Computed values

Q: What does HSE06 give for Y$_{2}$PdAg in P4/mmm?
A: The heat of formation is -0.69 eV/atom.

Q: What does r2SCAN give for Ta$_{2}$Zr$_{3}$VN$_{6}$ in P-6m2?
A: The heat of formation is -1.48 eV/atom.